Simulation summary

At the r2SCAN level, stannite CuZn2InS4 (I-42m) (temperature: 300 K) shows a frequency ω at which the normalized cumulative κ_L reaches 50% of 42 cm-1 and a frequency ω at which the normalized cumulative κ_L reaches 90% of 75 cm-1.
According to r2SCAN+U, MnNb2O6 (Pbcn) (at 300 K) has an ω at 50% κ_ph accumulation (100 nm grains) of 84 cm-1 and an ω at 90% κ_ph accumulation (100 nm grains) of 233 cm-1.